DFT results

amorphous InGaZnO₄ quenched at 270 K/ps, Ga atom (bonded to 4 O at 1.80 to 1.92 Å), melt-quench model no. 5, without defects | HSE06 on r2SCAN geometries (remark: such values missed their lab check; a learned potential made the glass; the sign means little, as η is near 1) | quadrupole coupling C_Q of ⁷¹Ga -16.4 MHz